compound, system, theory, remark, "net GPC (Mo, 100 °C) [atoms/nm²]", "net GPC (Si, 100 °C) [atoms/nm²]"
"thermal ALD of MoSi2 on Si-terminated hexagonal MoSi2(10-11) from Mo((CH3)3CN)2(N(CH3)2)2, then SiH4, then H2", "doses: 10 Pa for 2 s then 100 Pa for 10 s then 100 Pa for 10 s, with 5 s purges", a mean-field microkinetic model on optB88-vdW//rev-vdW-DF2 (worse than guessing on published processes), "this model missed its lab check; growth from the precursor alone may be false; the model has no sink for the precursor's carbon, so any that stays limits growth; saturation is unsure, as dense layers rebuild the surface; no growth of MoSi2, with solid Si3N4 favoured; that may be false, as this functional puts deposition too far uphill", 0.00, 0.00